Calculated properties

## hexagonal magnesium diboride
r²SCAN results
average DOS within approximately ±0.2 eV of the Fermi level: 0.218 states/eV per atom
Fermi velocity averaged over the Fermi surface: 8.712 10⁵ m/s